| crystal | method | remark | result |
|---|---|---|---|
| Au(111) on BaO-ended BaSnO3(001) (cubic perovskite structure) | r2SCAN+rVV10 | this method failed a lab check: a work of adhesion's change between two substrates | work of interfacial separation per unit area 0.66 J/m2; work of adhesion W$_{ad}$ (at most 2γ_metal) 0.66 J/m2; wetting angle θ 117 degrees |
| Mo$_2$C (010) (Pbcn) on TiIr$_3$ (111) (Pm$\bar{3}$m) | r2SCAN+rVV10 | - | interface separation energy 5.00 J/m2; minimum interfacial distance 2.04 Å; Φ(Mo$_2$C) − Φ(TiIr$_3$) -0.66 eV |
| Pnna BiNbO4(010) on P-3m1 Ba5Nb4O15(0001) | r2SCAN+rVV10 | - | interface separation energy 1.16 J/m2; minimum interfacial distance 2.12 Å; potential step due to the interface dipole 0.06 eV |
| Re (0001) (P6$_3$/mmc) on Ta (110) (Im$\bar{3}$m) | r2SCAN+rVV10 | - | interface separation energy 5.65 J/m2; minimum interfacial distance 2.58 Å; Φ(Re) − Φ(Ta) 0.22 eV |
| Al$_2$O$_3$ (100) (C2/m) on CdS (100) (F$\bar{4}$3m) | r2SCAN+rVV10 | - | interface separation energy 0.53 J/m2; minimum interfacial distance 2.36 Å; potential step due to the interface dipole -0.17 eV |
| Ti (0001)–NiSi (210) interface | r2SCAN+rVV10 | this method failed its lab check | work of interfacial separation per unit area 4.16 J/m2; work of adhesion W$_{ad}$ (at most 2γ_metal) 4.16 J/m2; wetting angle θ 43 degrees |
| WS$_2$ (0001) (P6$_3$/mmc) on PbTiO$_3$ (100) (Pm$\bar{3}$m) | r2SCAN+rVV10 | - | interface separation energy 0.51 J/m2; minimum interfacial distance 2.88 Å; potential step due to the interface dipole -0.22 eV |
| Mg$_2$Sn (110) (Fm$\bar{3}$m) on LaLuO$_3$ (100) (Pnma) | r2SCAN+rVV10 | - | interface separation energy 1.09 J/m2; minimum interfacial distance 1.99 Å; potential step due to the interface dipole 1.88 eV |
| PrN (100) (Fm$\bar{3}$m) on CaAgAs (10$\bar{1}$0) (P$\bar{6}$2m) | r2SCAN+rVV10 | - | interface separation energy 1.26 J/m2; minimum interfacial distance 2.20 Å; potential step due to the interface dipole -1.41 eV |
| Fe$_3$Al$_2$Si$_4$ (010) (Cmcm) on CdZnTe$_2$ (112) (P$\bar{4}$m2) [zincblende (110)] | r2SCAN+rVV10 | this method failed a lab check: work of separation | interface separation energy 1.28 J/m2 |
| CuInS$_2$ (103) (I$\bar{4}$2d) on CuGaSe$_2$ (103) (I$\bar{4}$2d), lattice match 3 | r2SCAN+rVV10 | - | interface separation work (W$_{sep}$) 1.69 J/m2; minimum distance across the interface 2.25 Å; interface dipole barrier 0.27 eV |
| CoSi$_2$ (111) (Fm$\bar{3}$m) on YbPd (110) (Pm$\bar{3}$m) | r2SCAN+rVV10 | - | interface separation energy 2.79 J/m2; minimum interfacial distance 2.39 Å; Φ(CoSi$_2$) − Φ(YbPd) 1.86 eV |
| BaAgP (0001) (P6$_3$/mmc) on Ga$_2$O$_3$ (0001) (R$\bar{3}$c) | r2SCAN+rVV10 | - | interface separation energy 1.28 J/m2; minimum interfacial distance 2.36 Å; potential step due to the interface dipole -1.42 eV |
| I-42d CuGaS2(110) on F-43m ZnS(110) | r2SCAN+rVV10 | - | interface separation work (W$_{sep}$) 1.31 J/m2; minimum distance across the interface 2.28 Å; interface dipole barrier 0.16 eV |
| In (101)–anatase-structured TiO$_2$ (101) interface | r2SCAN+rVV10 | this method failed a lab check: a work of adhesion's change between two substrates | work of interfacial separation per unit area 0.55 J/m2; work of adhesion W$_{ad}$ (at most 2γ_metal) 0.55 J/m2; wetting angle θ 87 degrees |
| Ni(111) on Ca-ended CaSnO3(010) (orthorhombic perovskite structure) | r2SCAN+rVV10 | this method failed a lab check: a work of adhesion's change between two substrates | work of interfacial separation per unit area 1.12 J/m2; work of adhesion W$_{ad}$ (at most 2γ_metal) 1.12 J/m2; wetting angle θ 123 degrees |
| PdS$_2$ (001) (Pbca) on SiB$_3$ (110) (Imma) | r2SCAN+rVV10 | - | interface separation energy 1.58 J/m2; minimum interfacial distance 1.88 Å; potential step due to the interface dipole 0.43 eV |
| Pd$_2$Si (0001) (P$\bar{6}$2m) on Cs$_2$TeBr$_6$ (111) (Fm$\bar{3}$m) | r2SCAN+rVV10 | this method failed a lab check: work of separation | interface separation energy 0.58 J/m2 |
| Cd(0001) on W2C(111) (ζ-Fe2N structure) | r2SCAN+rVV10 | - | work of interfacial separation per unit area 2.20 J/m2; work of adhesion W$_{ad}$ (at most 2γ_metal) 0.92 J/m2; wetting angle θ 0 degrees; film–substrate separation 1.72 Å |
| PdS (001) (P4$_2$/m) on MgO (100) (Fm$\bar{3}$m) | r2SCAN+rVV10 | - | interface separation energy 0.76 J/m2; minimum interfacial distance 2.21 Å; potential step due to the interface dipole 1.24 eV |
| Co (111) (Fm$\bar{3}$m) on NbN (10$\bar{1}$0) (P$\bar{6}$m2) | r2SCAN+rVV10 | - | interface separation energy 2.87 J/m2; minimum interfacial distance 1.91 Å; Φ(Co) − Φ(NbN) -0.27 eV |
| Ima2 Sr2In2O5(100) on I-4 ZnAl2Te4(100) | r2SCAN+rVV10 | - | interface separation energy 1.54 J/m2; minimum interfacial distance 1.71 Å; potential step due to the interface dipole -0.49 eV |
| P21/c SrNb2O6(101) on R-3m Ge4As2Te7(0001) | r2SCAN+rVV10 | - | interface separation energy 0.29 J/m2; minimum interfacial distance 2.80 Å; potential step due to the interface dipole 0.15 eV |
| Mo (110)–LiGaO$_2$ (010) interface | r2SCAN+rVV10 | the interface didn't stay intact; this method failed a lab check: a work of adhesion's change between two substrates | work of interfacial separation per unit area 2.17 J/m2; work of adhesion W$_{ad}$ (at most 2γ_metal) 2.17 J/m2; wetting angle θ 111 degrees |